Simulation summary

W2TiMoO8 (No. 8), N-on-O substitution (site 6 of 8), 4.17% N by r2SCAN meta-GGA => DOS within ~0.4 eV of E_F 0.229 states/eV per atom
NbPt2Si3 (No. 26), neutral Pt monovacancy (10-fold site), 24-atom cell by GGA-PBEsol => DOS within ~0.4 eV of E_F 0.356 states/eV per atom
Y3Ti3Al2C2 (P4mm), neutral Al vacancy (8-fold site), 30-atom cell by vdW-DF => DOS within ~0.4 eV of E_F 0.831 states/eV per atom
LuRu2Si2 (No. 139), neutral Ru antisite on the Lu site, 25-atom cell by DFT-LDA => DOS within ~0.4 eV of E_F 0.527 states/eV per atom
ordered Ge0.125Si0.875 (No. 146), Sb-on-Ge substitution, 1 in 4 by WC => DOS within ~0.4 eV of E_F 0.189 states/eV per atom
MoReS4 (No. 51) by DFT-LDA => DOS within ~0.4 eV of E_F 0.408 states/eV per atom
SnSi2 (No. 12), As-on-Sn substitution (next to 1 Si and 3 Sn), 25% As by r2SCAN+SOC => DOS within ~0.4 eV of E_F 0.240 states/eV per atom
ordered Cs0.5K0.5 (No. 221) by GGA-PBEsol => DOS within ~0.4 eV of E_F 0.954 states/eV per atom, mixing energy relative to Cs and K in the Im-3m structure 3.596 meV/atom
HfTi2N3 (No. 139), neutral Hf antisite on the Ti site, 30-atom cell by GGA-PBEsol => DOS within ~0.4 eV of E_F 0.370 states/eV per atom
VNbO4 (No. 113) by GGA-PBE => DOS within ~0.4 eV of E_F 0.336 states/eV per atom, electron spin polarization in an energy window around E_F 85.82 %, highest spin magnetic moment among all atomic sites 1.837 Bohr magnetons
ordered In0.5Ga0.5Te (No. 6) by PBE+D4 (remark: doubtful) => DOS within ~0.4 eV of E_F 0.432 states/eV per atom
NiAsSe (No. 198), Si-on-As substitution, 1 in 8 by GGA-PBE => DOS within ~0.4 eV of E_F 0.478 states/eV per atom
Si4Ge3C (No. 215), P-on-Ge substitution, 1 in 12 by GGA-PBEsol => DOS within ~0.4 eV of E_F 0.138 states/eV per atom
BaHg (No. 221), neutral native Hg interstitial, 32-atom cell by vdW-DF2 => DOS within ~0.4 eV of E_F 0.680 states/eV per atom
GaAl2 (P-3m1) by PBE+D3(BJ) (remark: doubtful) => DOS within ~0.4 eV of E_F 0.318 states/eV per atom
Zr4C3N (No. 221) by GGA-PBE => DOS within ~0.4 eV of E_F 0.212 states/eV per atom